Simulation summary

| Compound | Space group | System | Method | Remark | Result |
|---|---|---|---|---|---|
| the reaction CH3NH* → CH3N* + H* on Si-terminated Mo5Si3(110) | - | - | optB88-vdW//rev-vdW-DF2 | the same calculation in rev-vdW-DF2 missed its lab check | barrier height from the adsorbed reactant to the transition state 1.32 eV |
| monoclinic ZrO2 | P21/c | interstitial H next to interstitial H, charge +1, spin 1/2, about C1 symmetry, nucleus: O with 4 Zr at 2.15 to 2.27 Å, 3.87 Å from the atom with the most spin | r2SCAN on HSE06 geometries | this charge is never the stable one; in a test radical the isotropic part was over 25% off the all-electron value | isotropic ¹⁷O HFCC -2.65 MHz; A_dip(¹⁷O) (A∥ = A_iso + 2A_dip) -2.69 MHz |
| added Li atom in a-GeO2 | - | +1 charge state, average over supercells | HSE06 on r2SCAN geometries | not checked against measurements; a learned potential made the glass | migration barrier over 10 Å from the lowest-energy site 0.77 eV |
| gas-phase negative ion formation via e⁻ + SiHCl2Br → SiCl2Br⁻ + H | - | - | ωB97M-V//ωB97X-D3(BJ) | not checked against measurements | 0 K thermochemical limit for the reaction 0.77 eV |